PET-OMat-S (machine-learned potential) predicts that the (100) surface of MgCu2SiSe4 in I-42m (11.3 Å film) has a surface energy of 0.63 J/m2.
DFT (PBEsol) predicts that the (11-20) facet of hexagonal Cr4AlGeC2 in #187 (4.3 Å film) has a surface energy of 2.67 J/m2.
HSE06 hybrid DFT predicts that the (101) facet of tetragonal Nb2Rh in #140 (10.0 Å film) (remark: doubtful: it includes the strain energy of another functional's geometry) has a surface energy of 2.58 J/m2.
DFT (PBEsol) gives the (001) facet of monoclinic copper diphosphide in #14 (3.4 Å film) a surface energy of 1.05 J/m2.
MACE-MPA-0 (machine-learned potential) predicts that the (001) facet of tetragonal Pd8Al in #139 (5.8 Å film) has a surface energy of 1.53 J/m2.
r2SCAN meta-GGA predicts that the (100) surface of AgInS2 in Pna21 (14.0 Å film) has a surface energy of 0.44 J/m2.
r2SCAN meta-GGA predicts that the (10-10) facet of trigonal Pd2AgSn2 in #164 (11.8 Å film) has a surface energy of 1.19 J/m2.
DFT (PBEsol) predicts that the (110) facet of cubic Sc2IrAg in #225 (6.9 Å film) has a surface energy of 1.44 J/m2.